DFT results

formula; system; functional; remark; result
Langmuir–Hinshelwood step cyclo[C(CHCH2)CH(O)CHCHCHCH](a) + O(a) → cyclo[C(CHCH)CH(O)CHCHCHCH](a) + OH(a) over Ru(10-15); -; rev-vdW-DF2; not checked against measurements; reaction energy (each species adsorbed separately) 0.28 eV
CdCl2-type NiCl2; -; rev-vdW-DF2; open d shells are described poorly without a U; "shortest Cl-Cl distance 3.297 Å; shortest Cl-Ni distance 2.390 Å"
InGaZnO4 in the amorphous phase; "O atom (bonded to 2 In and 2 Zn; 2.75 Å from the defect) at an O vacancy holding one H (charge +1; as H on metal; the missing O was bonded to 1 In, 2 Ga and 1 Zn; nearest metals Zn at 2.0 Å, Ga at 2.2 Å, In at 2.3 Å, Zn at 3.3 Å and Ga at 3.4 Å)"; LAK on r2SCAN geometries; "such values missed their lab check; a learned potential made the glass; includes a lasting rearrangement of the glass"; quadrupole coupling C_Q of ¹⁷O -2.43 MHz
dipolar dissociation (DD) channel e⁻ + PdO(OH) → [OH]⁻ + [PdO]⁺ + e⁻ (gas phase); -; r2SCAN-D4//ωB97X-D3(BJ); not checked against measurements; thermochemical threshold energy at 0 K 10.28 eV